With r2SCAN meta-GGA, we obtain for Sr9La6Al6Re4O35 (space group Immm) a ΔHf of -3.08 eV per atom. Calculations on cubic CsAuSn2 (space group Fd-3m) with HSE06 hybrid DFT yield a calculated band gap of 0.00 eV. Calculations on hexagonal MgWB4 (space group P6/mmm) with r2SCAN meta-GGA yield a ΔHf of -0.26 eV per atom. Calculations on rhombohedral scandium oxide bromide (space group R-3m) with r2SCAN+rVV10 yield a calculated smallest direct band-gap energy Eg,dir of 3.83 eV.